Simulation summary

diamond (C), substitutional Co, charge state +1
functional: r²SCAN
Co self-force constant (same in all directions): 40.7 eV/Å²

zinc-blende BP in F-43m, Co on B's site, charge +1, 1 unpaired electron
functional: HSE06
remark: rough, as its spin state depends on the k-points
on-site IFC of Co (softest axis): 17.9 eV/Å²
on-site IFC of Co (intermediate axis): 17.9 eV/Å²
largest eigenvalue of the on-site force-constant matrix of Co: 22.8 eV/Å²